hexagonal lanthanum oxide was studied in HSE06, where its magnetic moment equals 0.00 μB/atom.
Within r2SCAN, TaB2 (tantalum diboride) (P63/mmc, #194) is found to have a magnetic moment of 0.00 μB/atom.
AgAl3S5 (P21, #4) was studied in r²SCAN+rVV10, where its magnetic moment equals 0.00 μB/atom.
Within PBE, Cs2HfTe3 (Cmcm, #63) is found to have a magnetic moment of 0.00 μB/atom.